Computed values

Within r2SCAN+rVV10, the reaction Si-H* + RuCp2 → Si-Ru(C5H5)* + CpH (with further changes of bonds; RuCp2 = bis(cyclopentadienyl)ruthenium) on Si0.5Ge0.5(100)-(2×1), with one H on each dimer atom (1.22 nm² cell) (remark: one random arrangement of the alloy; other bonds change too) is found to have a length of the new Ru-Si bond in the product of 2.32 Å.

The reaction Si-H* + Ru(EtCp)2 → Si-Ru(EtCp)* + EtCpH (Ru(EtCp)2 = bis(ethylcyclopentadienyl)ruthenium) on β-Si3N4(0001) with 6.0 Si-H and 6.0 NH per nm² (1.50 nm² cell) was studied in r2SCAN+rVV10, where its length of the new Ru-Si bond in the product equals 2.36 Å.